gaseous LaH(NEtMe)2⁺, doublet, cation of: bis(ethylmethylamido)hydridolanthanum / ωB97X-D3(BJ) / centre-to-ligand La–H distance 2.101 Å / minimum La–N distance between central atom and ligand 2.195 Å / largest La–N separation between centre and ligand 2.547 Å / θ_min(H–La–N) 85 degrees / θ_max(H–La–N) 114 degrees / θ_N-La-N 92 degrees